Task: estimate the ωB97M-V//ωB97X-D3(BJ) result for the gas-phase ligand exchange WOF4 + Al(C2H5)3 → WO(C2H5)F3 + Al(C2H5)2F.
Answer: Eckart tunnelling correction κ for the highest-energy TS at 100 °C 1, Eckart tunnelling correction κ for the highest-energy TS at 200 °C 1, Eckart tunnelling correction κ for the highest-energy TS at 300 °C 1 and Eckart tunnelling correction κ for the highest-energy TS at 400 °C 1

Task: estimate the ωB97M-V//ωB97X-D3(BJ) result for the gas-phase ligand exchange MoOF4 + TiCl4 → MoOClF3 + TiCl3F.
Answer: Eckart tunnelling correction κ for the highest-energy TS at 100 °C 1, Eckart tunnelling correction κ for the highest-energy TS at 200 °C 1, Eckart tunnelling correction κ for the highest-energy TS at 300 °C 1 and Eckart tunnelling correction κ for the highest-energy TS at 400 °C 1

Q: What does ωB97M-V//ωB97X-D3(BJ) give for the gas-phase insertion reaction of SiF2 with SiCl(CH3)3 giving CH3Si(CH3)2SiClF2?
A: The Eckart tunnelling correction κ for the highest-energy TS at 100 °C is 1, the Eckart tunnelling correction κ for the highest-energy TS at 200 °C is 1, the Eckart tunnelling correction κ for the highest-energy TS at 300 °C is 1 and the Eckart tunnelling correction κ for the highest-energy TS at 400 °C is 1.

Q: What does ωB97M-V//ωB97X-D3(BJ) give for the protolysis reaction ReCl5(g) + HN(CH3)2(g) → Re(N(CH3)2)Cl4(g) + HCl(g)?
A: The Eckart tunnelling correction κ for the highest-energy TS at 100 °C is 1.7, the Eckart tunnelling correction κ for the highest-energy TS at 200 °C is 1.4, the Eckart tunnelling correction κ for the highest-energy TS at 300 °C is 1.3 and the Eckart tunnelling correction κ for the highest-energy TS at 400 °C is 1.2.